First-principles data

Q: What does GGA-PBEsol give for W substituting for Al at the Σ9 (221)[1-10] symmetric tilt grain boundary in CsCl-type NiAl (one solute atom per 0.74 nm²) (remark: not checked against measurements)?
A: The segregation energy from a substitutional site in bulk NiAl (negative if bound) (most stable site) is -0.70 eV.